Relaxed structures from a DFT study of Ru substituting for Si at the Σ5 (310)[001] symmetric tilt grain boundary in fluorite NiSi2

They can include metastable forms and reference structures, such as a clean host or a free molecule. Learned potentials proposed many of the starting structures, and made any amorphous part.

A periodic cell (Ni56RuSi111), relaxed in r2SCAN with the first 26 atoms held:
168
Lattice="5.3861 8.5162 0 -5.3861 8.5162 0 0 0 24.5604" pbc="T T T"
Ni -2.555 5.174 0.981
Ni 2.831 5.174 0.981
Si -3.897 9 1.099
Si 1.489 9.001 1.099
Si -1.43 9.138 1.162
Si 3.956 9.138 1.162
Ni 0.074 2.162 1.95
Ni 0.074 10.678 1.95
Ni -0.148 6.167 22.592
Ni -0.148 14.683 22.592
Si -3.992 10.443 22.722
Si 1.394 10.443 22.722
Si -1.388 10.543 22.737
Si 3.998 10.544 22.737
Si -1.474 4.523 23.595
Si -1.474 13.039 23.595
Si 1.407 4.787 23.678
Ni -2.56 8.873 23.684
Ni 2.826 8.874 23.684
Si 1.407 13.303 23.678
Ni -4.142 7.049 24.383
Si -1.248 7.027 24.362
Ni 1.244 7.049 24.383
Si 4.138 7.027 24.362
Si 0.133 2.947 24.469
Si 0.133 11.463 24.469
Si -3.95 6.646 2.03
Si 1.433 6.645 2.03
Si -1.294 6.66 2.138
Si 4.089 6.662 2.139
Si -1.292 3.99 2.632
Si 1.47 3.996 2.637
Si -1.289 12.506 2.63
Si 1.469 12.511 2.638
Ni -2.603 8.308 3.022
Ni 2.777 8.311 3.02
Ni 0.087 14.231 3.647
Ni 0.084 5.715 3.653
Si -3.969 10.013 3.685
Si -1.242 10.015 3.717
Si 1.411 10.012 3.691
Si 4.139 10.017 3.713
Ni -2.605 11.719 4.498
Ni 2.772 11.719 4.5
Si -3.978 7.408 4.582
Si -1.241 7.43 4.629
Si 1.406 7.412 4.583
Si 4.145 7.429 4.621
Si -1.274 4.871 5.322
Si 1.441 4.869 5.317
Si -1.267 13.389 5.324
Si 1.432 13.386 5.323
Ni 0.102 0.613 5.421
Ni 0.101 9.133 5.436
Si -1.274 2.306 6.202
Si -3.922 10.821 6.203
Si -1.271 10.832 6.21
Si 1.459 10.832 6.215
Ni -2.627 6.554 6.267
Ni 2.765 6.557 6.26
Ni 0.09 4.001 6.979
Ni 0.084 12.535 7
Si -3.962 8.263 7.108
Si -1.263 8.258 7.11
Si 1.431 8.259 7.113
Si 4.127 8.263 7.104
Si -1.253 5.664 7.899
Si 1.407 5.676 7.903
Ni -2.583 9.942 7.924
Ni 2.812 9.945 7.926
Si -1.26 14.203 7.926
Si 1.403 14.209 7.935
Si -1.23 3.146 8.713
Si 1.444 3.144 8.685
Si -1.244 11.668 8.73
Si 1.449 11.667 8.694
Ni 0.049 7.368 8.762
Ni 0.043 15.912 8.764
Ni -2.589 4.801 9.54
Ni 2.772 4.807 9.54
Si -3.964 9.067 9.597
Si 1.433 9.055 9.585
Si -1.294 9.111 9.785
Si 4.091 9.097 9.806
Ni 0.162 2.338 10.319
Ni 0.159 10.818 10.292
Si 1.42 6.482 10.442
Si -1.385 6.572 10.431
Si -4 6.477 10.453
Si 4.064 6.503 10.5
Si 1.526 3.974 11.306
Si 1.432 12.518 11.267
Si -1.412 3.726 11.389
Ni 2.587 8.142 11.391
Ni -2.778 8.162 11.375
Si -1.287 12.362 11.38
Si -4.08 10.003 12.068
Ni -1.243 10.029 12.1
Si 1.305 10.029 12.057
Ni 4.152 9.974 12.099
Si -0.096 5.554 12.171
Ru 0.053 14.157 12.162
Ni 2.535 11.883 13.245
Si 3.947 7.98 13.328
Ni -2.752 11.907 13.255
Si -3.955 7.83 13.39
Si 1.443 7.899 13.42
Si -1.47 8.044 13.357
Ni -0.06 6.349 14.213
Si -1.417 10.389 14.307
Si 3.951 10.392 14.288
Si -4.061 10.402 14.39
Si 1.298 10.374 14.403
Ni -0.076 14.938 14.436
Si -1.47 4.517 14.9
Si 1.319 4.531 14.893
Si -1.422 13.063 14.906
Si 1.263 13.06 14.898
Ni -2.776 8.722 15.274
Ni 2.609 8.721 15.281
Ni -0.073 2.794 15.908
Si -1.407 7.017 15.946
Ni -0.074 11.309 15.935
Si 1.255 7.008 15.978
Si -4.109 7.052 16.076
Si 3.949 7.055 16.058
Ni -2.762 5.305 16.772
Ni 2.612 5.304 16.782
Si 3.987 9.618 16.85
Si -4.136 9.6 16.892
Si -1.402 9.617 16.85
Si 1.251 9.604 16.898
Si -1.421 3.64 17.584
Si 1.276 3.635 17.59
Si -1.423 12.16 17.6
Si 1.279 12.156 17.602
Ni -0.093 7.895 17.695
Ni -0.095 16.445 17.769
Si -1.443 6.195 18.485
Si 1.272 6.197 18.486
Ni -2.753 10.471 18.533
Ni 2.634 10.473 18.535
Si -1.454 14.718 18.496
Si 1.284 14.72 18.488
Ni -0.077 4.488 19.27
Ni -0.074 13.02 19.273
Si -4.11 8.781 19.412
Si -1.415 8.767 19.385
Si 1.267 8.766 19.377
Si 3.96 8.783 19.421
Si -1.399 2.823 20.194
Si 1.274 2.831 20.187
Ni -2.792 7.08 20.2
Ni 2.58 7.081 20.203
Si -1.397 11.345 20.189
Si 1.271 11.354 20.187
Si -1.436 5.36 20.965
Si 1.248 5.353 20.992
Ni -0.037 9.646 21.046
Si -1.439 13.878 20.968
Si 1.252 13.871 20.996
Ni -0.036 1.136 21.07
Ni -2.771 12.217 21.834
Ni 2.614 12.217 21.836
Si -1.412 7.947 21.876
Si 3.969 7.945 21.878
Si -4.075 7.908 22.081
Si 1.307 7.908 22.084

A periodic cell (Ni56RuSi111), relaxed in r2SCAN with the first 26 atoms held:
168
Lattice="5.3861 8.5162 0 -5.3861 8.5162 0 0 0 24.5604" pbc="T T T"
Ni -2.555 5.174 0.981
Ni 2.831 5.174 0.981
Si -3.897 9 1.099
Si 1.489 9.001 1.099
Si -1.43 9.138 1.162
Si 3.956 9.138 1.162
Ni 0.074 2.162 1.95
Ni 0.074 10.678 1.95
Ni -0.148 6.167 22.592
Ni -0.148 14.683 22.592
Si -3.992 10.443 22.722
Si 1.394 10.443 22.722
Si -1.388 10.543 22.737
Si 3.998 10.544 22.737
Si -1.474 4.523 23.595
Si -1.474 13.039 23.595
Si 1.407 4.787 23.678
Ni -2.56 8.873 23.684
Ni 2.826 8.874 23.684
Si 1.407 13.303 23.678
Ni -4.142 7.049 24.383
Si -1.248 7.027 24.362
Ni 1.244 7.049 24.383
Si 4.138 7.027 24.362
Si 0.133 2.947 24.469
Si 0.133 11.463 24.469
Si -3.942 6.653 2.031
Si 1.448 6.656 2.032
Si -1.288 6.662 2.14
Si 4.095 6.666 2.142
Si -1.279 4.003 2.625
Si 1.477 4.001 2.645
Si -1.278 12.516 2.637
Si 1.475 12.521 2.631
Ni -2.594 8.316 3.021
Ni 2.79 8.321 3.029
Ni 0.106 5.728 3.65
Si -3.952 10.031 3.683
Si -1.235 10.024 3.725
Si 1.427 10.031 3.689
Si 4.154 10.029 3.719
Ni 0.101 14.247 3.656
Ni -2.591 11.733 4.515
Ni 2.791 11.749 4.487
Si -3.954 7.424 4.593
Si 1.423 7.426 4.593
Si 4.167 7.45 4.63
Si -1.216 7.45 4.625
Si -1.244 4.892 5.325
Si 1.461 4.897 5.329
Si -1.253 13.411 5.33
Si 1.46 13.415 5.328
Ni 0.134 0.638 5.428
Ni 0.118 9.151 5.444
Si -1.237 2.352 6.181
Si -3.9 10.85 6.229
Si -1.244 10.857 6.225
Si 1.477 10.866 6.194
Ni -2.577 6.576 6.272
Ni 2.79 6.58 6.278
Ni 0.115 4.043 7
Ni 0.108 12.57 7.007
Si -3.904 8.3 7.105
Si -1.227 8.284 7.137
Si 1.454 8.289 7.123
Si 4.162 8.292 7.104
Si -1.225 5.708 7.943
Si 1.439 5.716 7.945
Ni 2.843 9.998 7.868
Si -1.23 14.236 7.936
Si 1.453 14.229 7.923
Ni -2.54 9.979 7.954
Si -1.22 3.191 8.719
Si 1.491 3.202 8.706
Si -1.213 11.709 8.742
Si 1.485 11.696 8.686
Ni 0.121 15.947 8.746
Ni 0.087 7.408 8.817
Si 1.476 9.141 9.546
Ni -2.577 4.831 9.586
Ni 2.816 4.858 9.596
Si -3.917 9.128 9.628
Si 4.176 9.2 9.712
Si -1.258 9.135 9.848
Ni 0.184 2.419 10.317
Ni 0.2 10.887 10.308
Si 4.091 6.618 10.408
Si -3.966 6.51 10.462
Si -1.355 6.586 10.489
Si 1.475 6.609 10.544
Ni 2.784 8.269 11.216
Si 1.504 4.048 11.341
Si 1.507 12.514 11.339
Ni -2.805 8.168 11.445
Si -1.359 12.193 11.445
Si -1.345 3.829 11.469
Si 1.489 10.017 12.007
Si -4.167 10.013 12.093
Ni 4.183 10.091 12.131
Ni -1.032 9.884 12.162
Si -0.109 14.079 12.181
Si 0.023 5.746 12.269
Ru 1.101 7.999 13.28
Ni -2.828 11.801 13.261
Ni 2.513 11.821 13.29
Si -3.968 7.878 13.444
Si -1.424 7.954 13.43
Si 3.631 7.977 13.352
Ni -0.113 14.862 14.213
Si -1.455 10.345 14.333
Si 3.945 10.371 14.33
Ni -0.275 6.086 14.402
Si 1.18 10.206 14.361
Si -4.131 10.337 14.426
Si 1.253 4.449 14.946
Si -1.496 13.017 14.896
Si 1.234 12.991 14.912
Si -1.581 4.38 15.008
Ni -2.794 8.691 15.303
Ni 2.641 8.737 15.334
Si 1.215 7.042 15.796
Ni -0.113 11.298 15.933
Ni -0.094 2.717 15.991
Si -4.174 6.975 15.986
Si -1.506 6.955 16.027
Si 3.957 7.009 15.962
Ni 2.593 5.312 16.75
Ni -2.864 5.259 16.841
Si -4.147 9.555 16.926
Si -1.43 9.605 16.861
Si 1.231 9.597 16.891
Si 3.969 9.566 16.892
Si -1.46 3.622 17.611
Si 1.262 3.636 17.594
Si 1.214 12.106 17.63
Si -1.456 12.153 17.593
Ni -0.112 7.887 17.672
Ni -0.102 16.373 17.733
Si 1.261 6.201 18.439
Si -1.478 6.182 18.483
Si -1.48 14.688 18.478
Si 1.239 14.682 18.524
Ni -2.771 10.47 18.552
Ni 2.613 10.456 18.555
Ni -0.094 4.492 19.272
Ni -0.125 12.983 19.303
Si 1.245 8.743 19.367
Si -4.13 8.754 19.39
Si -1.424 8.758 19.384
Si 3.955 8.752 19.399
Si -1.41 2.816 20.194
Si 1.256 2.833 20.193
Ni -2.803 7.077 20.207
Ni 2.571 7.071 20.197
Si -1.424 11.318 20.211
Si 1.252 11.336 20.2
Si -1.444 5.359 20.969
Si 1.237 5.351 20.98
Si -1.461 13.875 20.979
Si 1.236 13.862 20.992
Ni -0.046 1.121 21.056
Ni -0.045 9.625 21.054
Ni -2.789 12.218 21.848
Ni 2.608 12.219 21.836
Si -1.424 7.936 21.879
Si 3.958 7.935 21.873
Si -4.079 7.908 22.087
Si 1.306 7.905 22.082

A periodic cell (Ni56RuSi111), relaxed in r2SCAN with the first 26 atoms held:
168
Lattice="5.3861 8.5162 0 -5.3861 8.5162 0 0 0 24.5604" pbc="T T T"
Ni -2.555 5.174 0.981
Ni 2.831 5.174 0.981
Si -3.897 9 1.099
Si 1.489 9.001 1.099
Si -1.43 9.138 1.162
Si 3.956 9.138 1.162
Ni 0.074 2.162 1.95
Ni 0.074 10.678 1.95
Ni -0.148 6.167 22.592
Ni -0.148 14.683 22.592
Si -3.992 10.443 22.722
Si 1.394 10.443 22.722
Si -1.388 10.543 22.737
Si 3.998 10.544 22.737
Si -1.474 4.523 23.595
Si -1.474 13.039 23.595
Si 1.407 4.787 23.678
Ni -2.56 8.873 23.684
Ni 2.826 8.874 23.684
Si 1.407 13.303 23.678
Ni -4.142 7.049 24.383
Si -1.248 7.027 24.362
Ni 1.244 7.049 24.383
Si 4.138 7.027 24.362
Si 0.133 2.947 24.469
Si 0.133 11.463 24.469
Si -3.944 6.642 2.03
Si 1.445 6.649 2.034
Si -1.276 6.646 2.141
Si 4.104 6.653 2.143
Si -1.277 3.989 2.634
Si 1.48 3.989 2.641
Si -1.284 12.501 2.633
Si 1.489 12.504 2.641
Ni -2.59 8.299 3.015
Ni 2.795 8.303 3.029
Ni 0.114 5.7 3.656
Si -3.959 10.001 3.687
Si -1.23 10.001 3.716
Si 1.435 10.015 3.69
Si 4.164 10.005 3.729
Ni 0.105 14.216 3.655
Ni -2.597 11.703 4.485
Ni 2.816 11.721 4.505
Si -3.955 7.398 4.578
Si -1.212 7.421 4.617
Si 1.438 7.389 4.603
Si 4.166 7.414 4.631
Si -1.219 4.862 5.348
Si 1.468 4.862 5.349
Si -1.255 13.362 5.315
Si 1.463 13.373 5.331
Ni 0.135 0.597 5.44
Ni 0.123 9.117 5.427
Si -1.221 2.319 6.222
Ni -2.58 6.554 6.249
Si -3.896 10.829 6.217
Si -1.261 10.809 6.204
Si 1.494 10.806 6.197
Ni 2.802 6.525 6.281
Ni 0.155 4.004 7.018
Ni 0.096 12.488 6.979
Si 1.46 8.231 7.124
Si 4.158 8.239 7.103
Si -3.901 8.262 7.11
Si -1.239 8.266 7.111
Si -1.187 5.668 7.923
Ni 2.845 9.931 7.889
Ni -2.566 9.972 7.937
Si -1.226 14.161 7.932
Si 1.418 14.175 7.855
Si 1.48 5.7 8.072
Si -1.192 3.154 8.749
Ni 0.058 7.4 8.744
Si 1.47 11.601 8.671
Si 1.48 3.199 8.791
Si -1.161 11.622 8.769
Ni 0.127 15.88 8.753
Ni -2.633 4.802 9.436
Si 1.542 8.95 9.62
Si -3.932 9.08 9.593
Ni 2.932 4.763 9.661
Si 4.148 9.125 9.7
Si -1.244 9.056 9.755
Si 4.074 6.658 10.317
Ni 0.147 2.286 10.373
Si -3.882 6.452 10.445
Si -1.337 6.497 10.412
Ni 0.254 10.726 10.354
Si 1.768 12.178 11.222
Ni -2.737 8.151 11.347
Si 1.575 4.272 11.428
Ni 2.837 8.249 11.388
Si -1.201 12.137 11.393
Si -1.35 3.135 11.902
Si -3.611 10.298 11.871
Ni -1.283 9.954 12.104
Si -0.388 5.287 12.187
Si 0.996 9.514 12.154
Ru 3.518 5.705 12.321
Si 0.562 13.88 12.364
Ni -0.306 1.136 12.622
Si 1.649 7.23 13.162
Si -4.123 7.966 13.318
Si -1.564 7.979 13.349
Ni -2.781 11.903 13.358
Si 3.969 7.902 13.457
Ni 2.423 12.26 13.471
Ni -0.16 6.281 14.208
Si 1.148 1.896 14.303
Si -1.46 10.361 14.331
Si 1.299 10.467 14.29
Si 3.84 10.544 14.266
Ni -0.056 14.783 14.318
Si 1.215 4.484 14.941
Si -1.518 13.056 14.913
Si -1.493 4.565 15.063
Si 1.191 13.055 15.147
Ni -2.876 8.734 15.226
Ni 2.591 8.744 15.181
Si -1.466 7.05 15.941
Si 1.193 7.068 15.908
Ni -0.11 11.282 15.942
Ni -0.158 2.807 15.969
Si -4.168 7.043 16.014
Si 3.948 7.079 15.971
Ni 2.571 5.358 16.732
Si -1.473 9.612 16.821
Si 1.235 9.582 16.825
Si 3.926 9.607 16.829
Ni -2.81 5.353 16.865
Si -4.193 9.627 16.86
Si -1.469 3.659 17.645
Si 1.239 3.667 17.59
Si 1.235 12.149 17.623
Si -1.469 12.181 17.583
Ni -0.137 7.913 17.67
Ni -0.128 16.428 17.714
Si -1.468 6.227 18.517
Si 1.246 6.225 18.458
Si 3.897 6.208 18.475
Ni -2.793 10.494 18.515
Ni 2.591 10.47 18.522
Si 1.24 14.751 18.527
Ni -0.089 4.515 19.285
Ni -0.116 13.023 19.273
Si -4.142 8.785 19.372
Si -1.442 8.791 19.376
Si 1.233 8.772 19.353
Si 3.94 8.785 19.39
Si -1.417 2.828 20.182
Si 1.254 2.846 20.191
Ni -2.816 7.115 20.221
Ni 2.56 7.092 20.19
Si -1.425 11.341 20.185
Si 1.243 11.353 20.188
Ni -0.052 1.136 21.05
Si -1.454 5.38 20.972
Si 1.242 5.361 20.993
Ni -0.053 9.644 21.045
Si -1.461 13.891 20.97
Si 1.236 13.88 20.987
Ni -2.779 12.219 21.838
Ni 2.605 12.223 21.826
Si -1.421 7.95 21.88
Si 3.96 7.945 21.868
Si -4.085 7.919 22.09
Si 1.299 7.914 22.078

A periodic cell (Ni56RuSi111), relaxed in r2SCAN with the first 26 atoms held:
168
Lattice="5.3861 8.5162 0 -5.3861 8.5162 0 0 0 24.5604" pbc="T T T"
Ni -2.555 5.174 0.981
Ni 2.831 5.174 0.981
Si -3.897 9 1.099
Si 1.489 9.001 1.099
Si -1.43 9.138 1.162
Si 3.956 9.138 1.162
Ni 0.074 2.162 1.95
Ni 0.074 10.678 1.95
Ni -0.148 6.167 22.592
Ni -0.148 14.683 22.592
Si -3.992 10.443 22.722
Si 1.394 10.443 22.722
Si -1.388 10.543 22.737
Si 3.998 10.544 22.737
Si -1.474 4.523 23.595
Si -1.474 13.039 23.595
Si 1.407 4.787 23.678
Ni -2.56 8.873 23.684
Ni 2.826 8.874 23.684
Si 1.407 13.303 23.678
Ni -4.142 7.049 24.383
Si -1.248 7.027 24.362
Ni 1.244 7.049 24.383
Si 4.138 7.027 24.362
Si 0.133 2.947 24.469
Si 0.133 11.463 24.469
Si -3.962 6.648 2.031
Si 1.428 6.651 2.036
Si -1.311 6.674 2.145
Si 4.069 6.678 2.144
Si -1.296 4.004 2.628
Si -1.3 12.514 2.64
Si 1.458 12.529 2.637
Si 1.453 4.01 2.651
Ni -2.627 8.324 3.021
Ni 2.766 8.331 3.029
Ni 0.068 5.736 3.666
Si -3.986 10.028 3.71
Si -1.272 10.043 3.711
Si 1.405 10.039 3.697
Si 4.127 10.043 3.725
Ni 0.063 14.249 3.652
Ni -2.633 11.743 4.522
Ni 2.767 11.763 4.497
Si -4.011 7.441 4.588
Si 1.381 7.443 4.592
Si -1.27 7.456 4.634
Si 4.127 7.457 4.639
Si 1.416 4.901 5.345
Si -1.302 13.429 5.335
Si 1.412 13.421 5.327
Si -1.292 4.915 5.351
Ni 0.064 9.17 5.427
Ni 0.081 0.643 5.461
Si -1.286 2.366 6.207
Si 1.43 2.351 6.248
Si -1.297 10.865 6.232
Si 1.421 10.883 6.193
Ni -2.673 6.597 6.277
Ni 2.736 6.595 6.278
Ni 0.073 4.065 7.041
Ni 0.054 12.581 6.999
Si -1.32 8.318 7.099
Si 1.385 8.302 7.11
Si 4.093 8.3 7.139
Si -3.989 8.311 7.17
Si -1.312 5.718 7.925
Ni 2.759 10.011 7.876
Si -1.294 14.249 7.947
Si 1.387 5.748 7.957
Ni -2.607 10.006 7.968
Si 1.363 14.254 7.95
Si -1.273 3.189 8.748
Ni -0.032 7.445 8.749
Si 1.412 11.713 8.696
Si -1.28 11.753 8.74
Si 1.429 3.205 8.771
Ni 0.006 15.952 8.838
Si 1.318 9.174 9.535
Ni -2.651 4.847 9.582
Ni 2.774 4.904 9.624
Si -3.97 9.125 9.682
Si 3.998 9.194 9.735
Si -1.35 9.175 9.87
Ni 0.11 10.965 10.335
Ni 0.13 2.362 10.359
Si 1.325 6.517 10.432
Si -1.413 6.623 10.442
Si -4.054 6.485 10.517
Si 3.976 6.741 10.612
Ni 2.422 8.246 11.246
Si -1.449 3.826 11.396
Si 1.484 3.927 11.404
Si -1.414 12.3 11.427
Si 1.435 12.583 11.407
Ni -2.848 8.131 11.457
Ni 3.76 10.157 11.898
Ni -1.134 9.968 12.142
Si 1.289 10.056 12.075
Si 0.508 0.994 12.222
Si -0.105 5.608 12.178
Si -0.25 14.14 12.359
Ru 4.214 7.826 13.178
Ni 2.623 11.868 13.332
Si 1.739 7.75 13.368
Si -1.487 8.03 13.366
Ni -2.674 12.018 13.358
Si -4.005 7.723 13.518
Ni -0.02 6.375 14.212
Si 4.057 10.175 14.164
Si -4.007 10.407 14.247
Si -1.418 10.386 14.318
Si 1.319 10.334 14.409
Ni 0.154 14.544 14.467
Si -1.381 4.491 14.905
Si 1.336 4.529 14.907
Si 1.431 12.854 15.048
Si -1.371 12.948 15.052
Ni -2.768 8.71 15.273
Ni 2.643 8.699 15.279
Si 4.04 7.002 15.819
Ni -0.037 2.762 15.855
Si -1.373 7.001 15.946
Si 1.288 7.003 15.981
Ni -0.042 11.183 16.007
Si -4.029 6.979 16.073
Ni -2.668 5.27 16.839
Ni 2.636 5.307 16.788
Si -4.12 9.596 16.846
Si 4.021 9.606 16.819
Si -1.401 9.548 16.876
Si 1.304 9.52 16.904
Si -1.349 3.584 17.582
Si 1.295 3.615 17.566
Si -1.404 12.132 17.599
Si 1.322 12.123 17.614
Ni -0.072 7.849 17.719
Ni -0.073 16.407 17.685
Si -1.403 6.165 18.526
Si 1.306 6.168 18.491
Ni 2.668 10.449 18.536
Ni -2.752 10.46 18.534
Si -1.431 14.718 18.467
Si 1.315 14.699 18.485
Ni -0.033 4.45 19.286
Ni -0.056 13.005 19.268
Si 3.992 8.744 19.38
Si -4.11 8.759 19.372
Si -1.406 8.752 19.381
Si 1.286 8.753 19.38
Si -1.379 2.803 20.197
Si 1.296 2.804 20.201
Ni -2.79 7.079 20.208
Ni 2.597 7.076 20.209
Si -1.39 11.337 20.186
Si 1.292 11.335 20.179
Si -1.423 5.347 20.96
Si 1.266 5.346 20.998
Ni -0.031 9.639 21.043
Si -1.424 13.873 20.954
Si 1.259 13.867 20.996
Ni -0.028 1.107 21.058
Ni -2.757 12.215 21.84
Ni 2.622 12.213 21.832
Si -1.411 7.948 21.878
Si 3.974 7.94 21.878
Si -4.068 7.901 22.084
Si 1.317 7.904 22.081

A periodic cell (Ni56RuSi111), relaxed in r2SCAN with the first 26 atoms held:
168
Lattice="5.3861 8.5162 0 -5.3861 8.5162 0 0 0 24.5604" pbc="T T T"
Ni -2.555 5.174 0.981
Ni 2.831 5.174 0.981
Si -3.897 9 1.099
Si 1.489 9.001 1.099
Si -1.43 9.138 1.162
Si 3.956 9.138 1.162
Ni 0.074 2.162 1.95
Ni 0.074 10.678 1.95
Ni -0.148 6.167 22.592
Ni -0.148 14.683 22.592
Si -3.992 10.443 22.722
Si 1.394 10.443 22.722
Si -1.388 10.543 22.737
Si 3.998 10.544 22.737
Si -1.474 4.523 23.595
Si -1.474 13.039 23.595
Si 1.407 4.787 23.678
Ni -2.56 8.873 23.684
Ni 2.826 8.874 23.684
Si 1.407 13.303 23.678
Ni -4.142 7.049 24.383
Si -1.248 7.027 24.362
Ni 1.244 7.049 24.383
Si 4.138 7.027 24.362
Si 0.133 2.947 24.469
Si 0.133 11.463 24.469
Si -3.937 6.653 2.033
Si 1.447 6.654 2.033
Si -1.286 6.659 2.143
Si 4.103 6.659 2.143
Si -1.275 3.997 2.629
Si 1.486 3.999 2.645
Si -1.274 12.518 2.636
Si 1.485 12.518 2.638
Ni -2.592 8.317 3.025
Ni 2.795 8.319 3.021
Ni 0.107 5.715 3.651
Si -3.947 10.039 3.691
Si -1.229 10.025 3.722
Si 1.438 10.033 3.687
Si 4.158 10.029 3.721
Ni 0.112 14.243 3.661
Ni -2.575 11.741 4.521
Ni 2.806 11.743 4.502
Si -3.951 7.428 4.597
Si -1.205 7.444 4.622
Si 1.433 7.415 4.586
Si 4.178 7.455 4.621
Si -1.229 4.889 5.346
Si 1.463 4.892 5.338
Si -1.221 13.405 5.345
Si 1.482 13.414 5.335
Ni 0.131 0.654 5.429
Ni 0.132 9.146 5.426
Si -1.231 2.358 6.218
Si 1.489 2.359 6.245
Si -1.215 10.865 6.215
Si 1.493 10.851 6.207
Ni -2.563 6.582 6.28
Ni 2.807 6.575 6.265
Ni 0.12 4.051 7.034
Ni 0.163 12.554 7.038
Si -3.883 8.324 7.077
Si -1.219 8.304 7.112
Si 1.48 8.291 7.103
Si 4.159 8.3 7.094
Ni -2.53 10.01 7.921
Ni 2.832 9.992 7.91
Si -1.207 14.223 7.905
Si 1.515 14.213 7.947
Si -1.2 5.727 7.963
Si 1.461 5.722 7.953
Ni 0.15 15.935 8.692
Si -1.178 3.168 8.78
Si 1.479 3.206 8.803
Ni 0.121 7.442 8.755
Si -1.213 11.726 8.751
Si 1.527 11.715 8.76
Ni 2.84 4.906 9.575
Si -3.886 9.1 9.574
Si 1.482 9.129 9.597
Ni -2.477 4.854 9.669
Si -1.227 9.132 9.731
Si 4.137 9.142 9.733
Ni 0.14 2.253 10.34
Si 4.163 6.707 10.302
Si -3.902 6.57 10.415
Ni 0.177 10.893 10.352
Si 1.401 6.522 10.515
Si -1.13 6.529 10.57
Ni -2.622 8.139 11.335
Si -1.531 12.16 11.341
Ni 2.679 8.277 11.352
Si 1.621 12.412 11.358
Si -1.096 3.802 11.541
Si -3.648 10.29 11.837
Si 1.138 9.899 12.136
Ni -1.289 10.04 12.116
Ru 3.147 5.767 12.162
Si 0.195 14.085 12.161
Ni -0.388 1.046 12.527
Si 0.76 5.059 12.571
Si -4.133 7.94 13.22
Si 1.492 7.639 13.339
Si -1.534 7.987 13.345
Ni 2.704 11.9 13.29
Si 3.886 7.855 13.438
Ni -2.94 11.982 13.385
Ni -0.112 14.714 14.247
Si 1.09 1.844 14.263
Ni -0.13 6.336 14.277
Si -1.527 10.399 14.315
Si 3.93 10.355 14.344
Si 1.347 10.408 14.401
Si -1.489 4.517 14.943
Si 1.274 12.965 14.929
Si -1.519 12.971 14.97
Si 1.17 4.487 15.064
Ni -2.931 8.711 15.184
Ni 2.587 8.661 15.258
Si -1.506 7.038 15.941
Ni -0.109 11.238 15.934
Ni -0.136 2.788 15.995
Si -4.195 6.99 15.961
Si 1.188 7.015 16.008
Si 3.959 6.986 15.972
Ni -2.829 5.302 16.779
Ni 2.582 5.3 16.785
Si -1.491 9.567 16.797
Si 1.214 9.544 16.876
Si -4.186 9.59 16.866
Si 3.939 9.587 16.853
Si -1.486 3.64 17.628
Si 1.247 3.614 17.633
Si -1.45 12.134 17.597
Si 1.232 12.13 17.593
Ni -0.169 7.885 17.704
Ni -0.127 16.395 17.701
Si -1.498 6.18 18.487
Si 1.236 6.199 18.483
Si 3.906 6.185 18.497
Ni -2.778 10.449 18.523
Ni 2.587 10.449 18.528
Si 1.246 14.709 18.49
Ni -0.106 4.49 19.284
Ni -0.104 12.999 19.275
Si -4.142 8.751 19.368
Si -1.446 8.763 19.401
Si 1.221 8.755 19.373
Si 3.944 8.759 19.388
Si -1.426 2.809 20.185
Si 1.255 2.825 20.189
Ni -2.824 7.075 20.209
Ni 2.555 7.079 20.196
Si -1.419 11.32 20.186
Si 1.249 11.339 20.192
Ni -0.05 1.12 21.046
Si 1.232 5.346 20.994
Si -1.453 5.363 20.974
Si -1.454 13.88 20.968
Si 1.233 13.861 20.99
Ni -0.051 9.637 21.061
Ni -2.779 12.214 21.83
Ni 2.606 12.214 21.832
Si -1.428 7.937 21.875
Si 3.956 7.938 21.872
Si -4.084 7.91 22.085
Si 1.301 7.909 22.086
